Compound, Space group, System, Theory, Remark, Result
1T-TiTe2, -, +1.5% shear strain between [1-100] and [11-20], rVV10, -, average DOS within approximately ±0.2 eV of the Fermi level 0.520 states/eV per atom; Fermi-surface average of v_F 3.706 10⁵ m/s; strain-induced change in total energy 0.504 meV/atom; shear stress τ 0.404 GPa
Sc4In2AsTe, #65, -, r2SCAN, without LO-TO splitting, maximum zone-center phonon frequency (no LO-TO splitting) 233 cm^-1
BiNbO4, #13, -, G0W0+BSE, -, real part of the complex refractive index at 589 nm with excitonic effects 2.625
ScNiAs, #216, -, PBEsol, -, directional harmonic mean hole mass ⟨1/m_h*⟩⁻¹ 0.307 m_0; isotropic shear modulus μ (Hill approximation) 74.52 GPa; E_Hill 187.6 GPa; elastic stiffness coefficient c11 222.4 GPa; elastic stiffness coefficient c12 82.88 GPa